Simulation summary

1. LiBeN (#119): r2SCAN calculated band gap 1.34 eV
2. LaRuAsO (#129): r2SCAN calculated band gap 0.00 eV
3. Cs2GaH3 (#164): HSEsol calculated band gap 1.46 eV
4. RbKPtC2 (P-3m1): r2SCAN calculated band gap 1.17 eV